* Pd$_{4}$Cu$_{5}$ in Immm, neutral Cu vacancy (next to 8 Cu and 4 Pd), 27 atoms per supercell: PBEsol average DOS within approximately ±0.4 eV of the Fermi level 0.708 states/eV per atom
* Pd in Fm-3m: vdW-DF-cx average DOS within approximately ±0.4 eV of the Fermi level 1.807 states/eV per atom
* HfTaN$_{2}$ in P$\bar{3}$m1, Zr atom occupying a Hf lattice site, site fraction 1/9: AM05 average DOS within approximately ±0.4 eV of the Fermi level 0.415 states/eV per atom